First-principles data

Compound & Symmetry & Method & Calculated band gap [eV] \\
\hline
CsZnSb & P-6m2 & GW (G₀W₀@HSE06) & 1.33 \\